Computed values

r2SCAN+rVV10 gives one N2 molecule in amorphous phase of SiO<sub>2</sub> (at one supercell's bottleneck, ringed by 9 Si and 9 O atoms and centred 2.58 Å from the nearest atom of the empty host, with a closest N–O contact of 2.75 Å) (remark: a learned potential made the glass) a site-to-site jump distance across the barrier of 4.9 angstrom, a maximum net displacement of a glass atom in the jump over the barrier of 0.2 angstrom, a saddle-point energy of that single hop relative to its higher-energy endpoint (lower-precision settings) of 0.01 eV and a single-hop migration barrier from the deeper site (coarser settings) of 0.29 eV.
r2SCAN+rVV10 gives one NH3 molecule in amorphous hydrogenated silicon carbide (a-SiC:H) containing 42 at.% hydrogen (Si<sub>40</sub>C<sub>44</sub>H<sub>60</sub> model) (single-cell bottleneck, center-to-nearest-atom distance 1.47 Å in the pristine glass, closest gas–glass approach 1.58 Å between H and H) (remark: the glass is a bond-switching model; a lower path may be missing) a site-to-site jump distance across the barrier of 3.8 angstrom, a maximum net displacement of a glass atom in the jump over the barrier of 0.6 angstrom, a saddle-point energy of that single hop relative to its higher-energy endpoint (lower-precision settings) of 1.19 eV and a single-hop migration barrier from the deeper site (coarser settings) of 1.28 eV.